Computed values

Cs2MnF5 in P4/mmm, Mg substituting for Mn, 1 in 4 by PBEsol (remark: not the ground state) => computed gap between filled and empty levels 0.726 eV
In7P4Sb3 in P1, neutral antisite Sb on the P sublattice (SbP) (site 4 of 4), 28-atom host supercell by r2SCAN+SOC => computed gap between filled and empty levels 0.151 eV
InCuGeO4 in Cc, Sn-for-Ge substitution (SnGe), substitution level 1/4 by PBEsol => computed gap between filled and empty levels 0.148 eV
AlIn5As5Sb in P3m1, neutral In self-interstitial (In_i), 36-atom host supercell by r²SCAN => computed gap between filled and empty levels 0.000 eV